Computed values

When Al7Ni3Pt2Co2 (space group P4/mmm) is calculated with PBEsol, the elastic constant C33 is 214.4 GPa, the elastic constant C44 is 117.8 GPa, the Poisson's ratio (Hill average) is 0.343, the longitudinal speed of sound in a polycrystal is 5.730 km/s, the transverse speed of sound in a polycrystal is 2.801 km/s and the elastic Debye temperature is 405.6 K.
When Mo2WTe6 (space group C2/m) is calculated with rVV10, the volume is 26.7 Å³ per atom.
When LaCoGa6 (space group P4/mmm) is calculated with HSE06, the volume is 18.0 Å³ per atom.
When K2ScTlCl6 (space group R3) (R3 order with 80% unlike pairs) is calculated with r²SCAN (remark: doubtful), the mean electron mass is 4.68 electron masses.
When FeCaSrN2 (space group C2/m) (-2.25% uniaxial strain along [100]) is calculated with PBEsol, the volume is 16.7 Å³ per atom.
We ran N12 on IrRbSbO6 (space group P312) (+3.6% shear strain between [11-20] and [0001]) and found that its density of states within about 0.2 eV of the Fermi level is 0.434 states/eV per atom, its spin polarisation near the Fermi level is 48.71 %, its largest spin moment on one atom is 1.253 μB, its energy relative to the unstrained cell is 0.747 meV/atom and its shear stress is 0.377 GPa.
We ran LAK on Sr3Bi2 (tristrontium dibismuthide) (space group R-3c) and found that its calculated band gap is 0.80 eV.
When BaCaCu8As4 (space group C2/m) is calculated with r²SCAN, the mean distance from the As site to its 4 nearest neighbours is 2.404 Å.
We ran PBEsol on HgMg3N2O (space group P4/mmm) and found that its shear modulus (Hill average) is 65.42 GPa, its Young's modulus (Hill average) is 166.6 GPa, its elastic constant C11 is 219.4 GPa, its elastic constant C12 is 54.16 GPa, its elastic constant C13 is 64.12 GPa and its elastic constant C33 is 315.8 GPa.
We ran HSE06+D3(BJ) on TlHO (space group P-1) (on the lattice of InHO) and found that its calculated smallest direct gap is 0.904 eV.
When Al2InB2As5 (space group R3m) is calculated with PET-OMat-S (machine-learned potential), the volume is 20.7 Å³ per atom.
We ran mBEEF on IrWO4 (space group I41md) and found that its volume is 11.0 Å³ per atom.
When Cs3RbO2 (space group P-4m2) is calculated with PBEsol (remark: without LO-TO splitting), the top optical phonon is 261 cm⁻¹.
When AgLiNi4Zr4 (space group P4/m) is calculated with PBEsol, the volume is 16.2 Å³ per atom.
When PtNi2Cu3 (space group Amm2) (+3.38% shear strain between [001] and [100]) is calculated with PET-OMat-S (machine-learned potential), the energy relative to the unstrained cell is 1.596 meV/atom and the shear stress is 1.231 GPa.
We ran r²SCAN on ZnK2Se2 (space group Ibam) and found that its volume is 29.4 Å³ per atom.
We ran PBEsol on YTa7O19 (space group P-6c2) (+1.5% biaxial strain in the (0001) plane) and found that its calculated band gap is 3.26 eV.
When Ti3S4Te2 (space group C2/m) (on the lattice of Hf3S4Te2) is calculated with EV93 (remark: doubtful: the average over energy may be far from the value at the Fermi level itself, and can even change the other way), the density of states within about 0.2 eV of the Fermi level is 0.407 states/eV per atom.
We ran PET-OMat-S (machine-learned potential) on PdRuZr4 (space group P4/mmm) (remark: without LO-TO splitting) and found that its top optical phonon is 224 cm⁻¹.
When MoW2ZrC4 (space group C2/m) is calculated with WC, the density of states within about 0.2 eV of the Fermi level is 0.432 states/eV per atom.
When FeSi (iron monosilicide) (space group P6_3/mmc) (started as wurtzite) is calculated with MACE-MPA-0 (machine-learned potential), the volume is 14.9 Å³ per atom.
When LaPd2GeSb (space group P4/nmm) is calculated with r²SCAN, the energy of formation is -0.97 eV per atom.
We ran PBEsol on YSb2O4Cl (space group P4/mmm) and found that its static permittivity is 35.4.
We ran PET-OMat-S (machine-learned potential) on Ni5In2Pb (space group I4/mmm) (remark: without LO-TO splitting) and found that its top optical phonon is 233 cm⁻¹.